DFT results

- gas-phase oxidative addition Rh(EtCp)(CO) + NH3 → RhH(EtCp)(NH2)(CO): transition-state theory with Eckart tunneling on PBE0-D3(BJ)//ωB97X-D3(BJ) (remark: the same calculation in ωB97M-V missed its lab check on rates; may be far slower at low pressure; the pair may be trapped as a complex) log10 of the rate constant in cm³ molecule⁻¹ s⁻¹ (100 °C, high-pressure limit) -14.2, log10 of the rate constant in cm³ molecule⁻¹ s⁻¹ (200 °C, high-pressure limit) -14.2, log10 of the rate constant in cm³ molecule⁻¹ s⁻¹ (300 °C, high-pressure limit) -14.1, log10 of the rate constant in cm³ molecule⁻¹ s⁻¹ (400 °C, high-pressure limit) -14.1
- the gas-phase protolysis AlH(CH3)2 + N2H4 → AlH(NH2NH)(CH3) + CH4: transition-state theory with Eckart tunneling on r²SCAN-D4//ωB97X-D3(BJ) (remark: the same calculation in ωB97M-V missed its lab check on rates) log10 of the rate constant in cm³ molecule⁻¹ s⁻¹ (100 °C, high-pressure limit) -14.2, log10 of the rate constant in cm³ molecule⁻¹ s⁻¹ (200 °C, high-pressure limit) -14.1, log10 of the rate constant in cm³ molecule⁻¹ s⁻¹ (300 °C, high-pressure limit) -14.1, log10 of the rate constant in cm³ molecule⁻¹ s⁻¹ (400 °C, high-pressure limit) -14.0
- the gas-phase reaction MoO2Br2 + SiH3NHSiH3 → MoO(N(SiH3)2)(OH)Br2, second reactant: a molecular model of an imide bridge; surface modeled: silicon nitride: transition-state theory with Eckart tunneling on CCSD(T)//ωB97X-D3(BJ) (remark: not checked against measurements; its basis overbinds saddles with such heavy atoms, so the barrier is probably too low) log10 of the rate constant in cm³ molecule⁻¹ s⁻¹ (100 °C, high-pressure limit) -30.1, log10 of the rate constant in cm³ molecule⁻¹ s⁻¹ (200 °C, high-pressure limit) -27.2, log10 of the rate constant in cm³ molecule⁻¹ s⁻¹ (300 °C, high-pressure limit) -25.2, log10 of the rate constant in cm³ molecule⁻¹ s⁻¹ (400 °C, high-pressure limit) -23.8
- gas-phase formation of SiHF3 and AlH2F from SiF4 and AlH3 via ligand exchange: transition-state theory with Eckart tunneling on r²SCAN-D4//ωB97X-D3(BJ) (remark: not checked against measurements; overstated, as the saddle lies below the reactants) log10 of the rate constant in cm³ molecule⁻¹ s⁻¹ (100 °C, high-pressure limit) -11.2, log10 of the rate constant in cm³ molecule⁻¹ s⁻¹ (200 °C, high-pressure limit) -11.5, log10 of the rate constant in cm³ molecule⁻¹ s⁻¹ (300 °C, high-pressure limit) -11.7, log10 of the rate constant in cm³ molecule⁻¹ s⁻¹ (400 °C, high-pressure limit) -11.8
- gas-phase reaction Si(CH3)3(N(CH3)2) + Si(OCH3)(OSiH3)3 → Si(CH3)3(OSi(OSiH3)3) + N(CH3)3, second reactant: a molecular model of a methoxy group; surface modeled: silica: transition-state theory with Eckart tunneling on PW6B95-D3(BJ)//ωB97X-D3(BJ) (remark: not checked against measurements) log10 of the rate constant in cm³ molecule⁻¹ s⁻¹ (100 °C, high-pressure limit) -53.9, log10 of the rate constant in cm³ molecule⁻¹ s⁻¹ (200 °C, high-pressure limit) -46.3, log10 of the rate constant in cm³ molecule⁻¹ s⁻¹ (300 °C, high-pressure limit) -41.3, log10 of the rate constant in cm³ molecule⁻¹ s⁻¹ (400 °C, high-pressure limit) -37.7
- Pt(CH3)2 + N2H4 → Pt(CH3)2(NH2)2 (gas phase, oxidative addition): transition-state theory with Eckart tunneling on ωB97M-V//ωB97X-D3(BJ) (remark: this method missed its lab check on rates; spin-contaminated; may be far slower at low pressure) log10 of the rate constant in cm³ molecule⁻¹ s⁻¹ (100 °C, high-pressure limit) -24.0, log10 of the rate constant in cm³ molecule⁻¹ s⁻¹ (200 °C, high-pressure limit) -22.0, log10 of the rate constant in cm³ molecule⁻¹ s⁻¹ (300 °C, high-pressure limit) -20.6, log10 of the rate constant in cm³ molecule⁻¹ s⁻¹ (400 °C, high-pressure limit) -19.6
- homogeneous gas-phase protolytic reaction between BCl3 and N2H4 producing BCl2NHNH2 and HCl: transition-state theory with Eckart tunneling on PW6B95-D3(BJ)//ωB97X-D3(BJ) (remark: the same calculation in ωB97M-V missed its lab check on rates) log10 of the rate constant in cm³ molecule⁻¹ s⁻¹ (100 °C, high-pressure limit) -15.1, log10 of the rate constant in cm³ molecule⁻¹ s⁻¹ (200 °C, high-pressure limit) -14.8, log10 of the rate constant in cm³ molecule⁻¹ s⁻¹ (300 °C, high-pressure limit) -14.6, log10 of the rate constant in cm³ molecule⁻¹ s⁻¹ (400 °C, high-pressure limit) -14.4
- gas-phase silylation Ru(EtCp)(dmpd) + SiH4 → Ru(SiH3)(dmpd) + EtCpH, EtCpH: 1-ethylcyclopentadiene, dmpd: 2,4-dimethylpentadienyl: transition-state theory with Eckart tunneling on ωB97M-V//ωB97X-D3(BJ) (remark: not checked against measurements; in ωB97M-V at 300 °C it's limited by the products' separation, so only an upper bound; part of the path wasn't followed, so the barrier may be higher) log10 of the rate constant in cm³ molecule⁻¹ s⁻¹ (100 °C, high-pressure limit) -43.8, log10 of the rate constant in cm³ molecule⁻¹ s⁻¹ (200 °C, high-pressure limit) -35.7, log10 of the rate constant in cm³ molecule⁻¹ s⁻¹ (300 °C, high-pressure limit) -30.5, log10 of the rate constant in cm³ molecule⁻¹ s⁻¹ (400 °C, high-pressure limit) -26.8
- gas-phase reaction Si(CH3)3(N(CH3)2) + SiCl(OSiH3)3 → SiCl(CH3)3 + Si(OSiH3)3(N(CH3)2), second reactant: a molecular model of a chloride; surface modeled: silica: transition-state theory with Eckart tunneling on r²SCAN-D4//ωB97X-D3(BJ) (remark: not checked against measurements; part of the path wasn't followed, so the barrier may be higher) log10 of the rate constant in cm³ molecule⁻¹ s⁻¹ (100 °C, high-pressure limit) -33.9, log10 of the rate constant in cm³ molecule⁻¹ s⁻¹ (200 °C, high-pressure limit) -30.7, log10 of the rate constant in cm³ molecule⁻¹ s⁻¹ (300 °C, high-pressure limit) -28.6, log10 of the rate constant in cm³ molecule⁻¹ s⁻¹ (400 °C, high-pressure limit) -27.1
- gas-phase reaction HfCl4 + Si(OOH)(OSiH3)3 → Hf(OOSi(OSiH3)3)Cl3 + HCl, second reactant: a molecular model of a hydroperoxide; surface modeled: silica: transition-state theory with Eckart tunneling on r²SCAN-D4//ωB97X-D3(BJ) (remark: not checked against measurements; another of the model's groups binds in the highest saddle, which may lie too low; overstated, as the saddle lies below the reactants) log10 of the rate constant in cm³ molecule⁻¹ s⁻¹ (100 °C, high-pressure limit) -12.0, log10 of the rate constant in cm³ molecule⁻¹ s⁻¹ (200 °C, high-pressure limit) -12.9, log10 of the rate constant in cm³ molecule⁻¹ s⁻¹ (300 °C, high-pressure limit) -13.5, log10 of the rate constant in cm³ molecule⁻¹ s⁻¹ (400 °C, high-pressure limit) -13.9
- gas-phase reaction between MoO2Br2 and SiH2 yielding the insertion product MoO2(SiH2Br)Br: transition-state theory with Eckart tunneling on CCSD(T)//ωB97X-D3(BJ) (remark: the same calculation in ωB97M-V missed its lab check on rates; in ωB97M-V at 300 °C it's limited by collisions, so only an upper bound; overstated, as the saddle lies below the reactants; may be far slower at low pressure; its basis overbinds saddles with such heavy atoms, so the barrier is probably too low) log10 of the rate constant in cm³ molecule⁻¹ s⁻¹ (100 °C, high-pressure limit) -9.4, log10 of the rate constant in cm³ molecule⁻¹ s⁻¹ (200 °C, high-pressure limit) -9.3, log10 of the rate constant in cm³ molecule⁻¹ s⁻¹ (300 °C, high-pressure limit) -9.3, log10 of the rate constant in cm³ molecule⁻¹ s⁻¹ (400 °C, high-pressure limit) -9.2
- gas-phase reaction Si(CH3)3(OCH3) + Si(OH)(OSiH3)3 → Si(OH)(CH3)3 + Si(OCH3)(OSiH3)3, second reactant: a molecular model of a lone silanol; surface modeled: silica: transition-state theory with Eckart tunneling on r²SCAN-D4//ωB97X-D3(BJ) (remark: not checked against measurements; part of the path wasn't followed, so the barrier may be higher) log10 of the rate constant in cm³ molecule⁻¹ s⁻¹ (100 °C, high-pressure limit) -29.3, log10 of the rate constant in cm³ molecule⁻¹ s⁻¹ (200 °C, high-pressure limit) -27.0, log10 of the rate constant in cm³ molecule⁻¹ s⁻¹ (300 °C, high-pressure limit) -25.4, log10 of the rate constant in cm³ molecule⁻¹ s⁻¹ (400 °C, high-pressure limit) -24.3
- the gas-phase abstraction Co(acac)2 + H → Co(CH3C(O)CHC(CH2)O)(acac) + H2, acac: acetylacetonate: transition-state theory with Eckart tunneling on r²SCAN-D4//ωB97X-D3(BJ) (remark: not checked against measurements) log10 of the rate constant in cm³ molecule⁻¹ s⁻¹ (100 °C, high-pressure limit) -10.5, log10 of the rate constant in cm³ molecule⁻¹ s⁻¹ (200 °C, high-pressure limit) -10.5, log10 of the rate constant in cm³ molecule⁻¹ s⁻¹ (300 °C, high-pressure limit) -10.4, log10 of the rate constant in cm³ molecule⁻¹ s⁻¹ (400 °C, high-pressure limit) -10.3
- gas-phase reaction Si(CH3)3(NHSi(CH3)3) + cyclo[CH2SiH2CH2SiH2] → Si(CH3)3(CH2SiH2CH2SiH2NHSi(CH3)3), second reactant: a molecular model of a carbosilane ring of two Si; surface modeled: a low-k organosilicate: transition-state theory with Eckart tunneling on PBE0-D3(BJ)//ωB97X-D3(BJ) (remark: not checked against measurements) log10 of the rate constant in cm³ molecule⁻¹ s⁻¹ (100 °C, high-pressure limit) -39.2, log10 of the rate constant in cm³ molecule⁻¹ s⁻¹ (200 °C, high-pressure limit) -34.5, log10 of the rate constant in cm³ molecule⁻¹ s⁻¹ (300 °C, high-pressure limit) -31.4, log10 of the rate constant in cm³ molecule⁻¹ s⁻¹ (400 °C, high-pressure limit) -29.2
- the gas-phase ligand exchange TiBr4 + BCl3 → TiBr3Cl + BBrCl2: transition-state theory with Eckart tunneling on PW6B95-D3(BJ)//ωB97X-D3(BJ) (remark: not checked against measurements) log10 of the rate constant in cm³ molecule⁻¹ s⁻¹ (100 °C, high-pressure limit) -20.6, log10 of the rate constant in cm³ molecule⁻¹ s⁻¹ (200 °C, high-pressure limit) -19.3, log10 of the rate constant in cm³ molecule⁻¹ s⁻¹ (300 °C, high-pressure limit) -18.3, log10 of the rate constant in cm³ molecule⁻¹ s⁻¹ (400 °C, high-pressure limit) -17.7
- the gas-phase abstraction IrH(CO)4 + H → Ir(CO)4 + H2: transition-state theory with Eckart tunneling on PW6B95-D3(BJ)//ωB97X-D3(BJ) (remark: not checked against measurements; strong spin-orbit coupling is left out) log10 of the rate constant in cm³ molecule⁻¹ s⁻¹ (100 °C, high-pressure limit) -10.6, log10 of the rate constant in cm³ molecule⁻¹ s⁻¹ (200 °C, high-pressure limit) -10.5, log10 of the rate constant in cm³ molecule⁻¹ s⁻¹ (300 °C, high-pressure limit) -10.4, log10 of the rate constant in cm³ molecule⁻¹ s⁻¹ (400 °C, high-pressure limit) -10.3
- gas-phase formation of In(CH3)2Cl and BCl2CH3 from In(CH3)3 and BCl3 via ligand exchange: transition-state theory with Eckart tunneling on CCSD(T)//ωB97X-D3(BJ) (remark: not checked against measurements; its basis overbinds saddles with such heavy atoms, so the barrier is probably too low) log10 of the rate constant in cm³ molecule⁻¹ s⁻¹ (100 °C, high-pressure limit) -17.6, log10 of the rate constant in cm³ molecule⁻¹ s⁻¹ (200 °C, high-pressure limit) -17.1, log10 of the rate constant in cm³ molecule⁻¹ s⁻¹ (300 °C, high-pressure limit) -16.7, log10 of the rate constant in cm³ molecule⁻¹ s⁻¹ (400 °C, high-pressure limit) -16.4
- gas-phase formation of BBr2Cl and SiH2BrCl from BBr3 and SiH2Cl2 via ligand exchange: transition-state theory with Eckart tunneling on PBE0-D3(BJ)//ωB97X-D3(BJ) (remark: not checked against measurements) log10 of the rate constant in cm³ molecule⁻¹ s⁻¹ (100 °C, high-pressure limit) -28.6, log10 of the rate constant in cm³ molecule⁻¹ s⁻¹ (200 °C, high-pressure limit) -25.7, log10 of the rate constant in cm³ molecule⁻¹ s⁻¹ (300 °C, high-pressure limit) -23.7, log10 of the rate constant in cm³ molecule⁻¹ s⁻¹ (400 °C, high-pressure limit) -22.4
- gas-phase formation of NbHF4 and SiF(CH3)3 from NbF5 and SiH(CH3)3 via ligand exchange: transition-state theory with Eckart tunneling on PBE0-D3(BJ)//ωB97X-D3(BJ) (remark: not checked against measurements) log10 of the rate constant in cm³ molecule⁻¹ s⁻¹ (100 °C, high-pressure limit) -22.1, log10 of the rate constant in cm³ molecule⁻¹ s⁻¹ (200 °C, high-pressure limit) -20.5, log10 of the rate constant in cm³ molecule⁻¹ s⁻¹ (300 °C, high-pressure limit) -19.5, log10 of the rate constant in cm³ molecule⁻¹ s⁻¹ (400 °C, high-pressure limit) -18.7
- vapor-phase conversion of RhCl(CO)2 and SiCl3 into Rh(CO)2 and SiCl4 by an abstraction mechanism: transition-state theory with Eckart tunneling on PBE0-D3(BJ)//ωB97X-D3(BJ) (remark: not checked against measurements; in ωB97M-V at 300 °C it's limited by collisions, so only an upper bound; part of the path wasn't followed, so the barrier may be higher; overstated, as the saddle lies below the reactants) log10 of the rate constant in cm³ molecule⁻¹ s⁻¹ (100 °C, high-pressure limit) -9.6, log10 of the rate constant in cm³ molecule⁻¹ s⁻¹ (200 °C, high-pressure limit) -9.6, log10 of the rate constant in cm³ molecule⁻¹ s⁻¹ (300 °C, high-pressure limit) -9.5, log10 of the rate constant in cm³ molecule⁻¹ s⁻¹ (400 °C, high-pressure limit) -9.5
- gas-phase oxidative addition Rh(acac)(CO) + N2H4 → Rh(acac)(NH2)2(CO), acac: acetylacetonate: transition-state theory with Eckart tunneling on PBE0-D3(BJ)//ωB97X-D3(BJ) (remark: the same calculation in ωB97M-V missed its lab check on rates; spin-contaminated; may be far slower at low pressure) log10 of the rate constant in cm³ molecule⁻¹ s⁻¹ (100 °C, high-pressure limit) -20.0, log10 of the rate constant in cm³ molecule⁻¹ s⁻¹ (200 °C, high-pressure limit) -18.8, log10 of the rate constant in cm³ molecule⁻¹ s⁻¹ (300 °C, high-pressure limit) -18.0, log10 of the rate constant in cm³ molecule⁻¹ s⁻¹ (400 °C, high-pressure limit) -17.4
- gas-phase abstraction Rh(Me-amd)(CO)2 + OH → Rh(CH3NC(CH2)NCH3)(CO)2 + H2O, Me-amd: N,N'-dimethylacetamidinate: transition-state theory with Eckart tunneling on PBE0-D3(BJ)//ωB97X-D3(BJ) (remark: not checked against measurements; overstated, as the saddle lies below the reactants) log10 of the rate constant in cm³ molecule⁻¹ s⁻¹ (100 °C, high-pressure limit) -11.6, log10 of the rate constant in cm³ molecule⁻¹ s⁻¹ (200 °C, high-pressure limit) -12.2, log10 of the rate constant in cm³ molecule⁻¹ s⁻¹ (300 °C, high-pressure limit) -12.6, log10 of the rate constant in cm³ molecule⁻¹ s⁻¹ (400 °C, high-pressure limit) -12.8
- gas-phase reaction SiCl3(CH2CH2CH3) + Si(NH2)3 → SiCl2(CH2CH2CH3) + SiCl(NH2)3, second reactant: a molecular model of a K centre, which is a threefold Si with an unpaired electron; surface modeled: silicon nitride: transition-state theory with Eckart tunneling on r²SCAN-D4//ωB97X-D3(BJ) (remark: not checked against measurements) log10 of the rate constant in cm³ molecule⁻¹ s⁻¹ (100 °C, high-pressure limit) -20.0, log10 of the rate constant in cm³ molecule⁻¹ s⁻¹ (200 °C, high-pressure limit) -19.1, log10 of the rate constant in cm³ molecule⁻¹ s⁻¹ (300 °C, high-pressure limit) -18.4, log10 of the rate constant in cm³ molecule⁻¹ s⁻¹ (400 °C, high-pressure limit) -18.0
- PtCl2(CO)2 + SiH4 → PtH(SiH3)Cl2(CO)2 (gas phase, oxidative addition): transition-state theory with Eckart tunneling on r²SCAN-D4//ωB97X-D3(BJ) (remark: the same calculation in ωB97M-V missed its lab check on rates; may be far slower at low pressure) log10 of the rate constant in cm³ molecule⁻¹ s⁻¹ (100 °C, high-pressure limit) -26.0, log10 of the rate constant in cm³ molecule⁻¹ s⁻¹ (200 °C, high-pressure limit) -23.2, log10 of the rate constant in cm³ molecule⁻¹ s⁻¹ (300 °C, high-pressure limit) -21.3, log10 of the rate constant in cm³ molecule⁻¹ s⁻¹ (400 °C, high-pressure limit) -19.9